With r²SCAN, we obtain for La3YN4 [Pm-3m] (remark: doubtful: the cell and its end members may not have kept one structure) a formation energy referenced to the Fm-3m phases of LaN and YN of 64.05 meV per atom.